Mn$_{2}$SnS$_{4}$ (space group Cmmm), +2.4% (001) biaxial strain, out-of-plane dimension fixed by DFT (PBEsol) → magnetic moment 0.00 μB per atom